First-principles data

HSE06+D3(BJ) gives SnPt2S2TeSe3 in Cm a mixing energy relative to SnPt2S2Se4 and SnPt2S2Te4 in the C2/m structure of -7.186 meV/atom.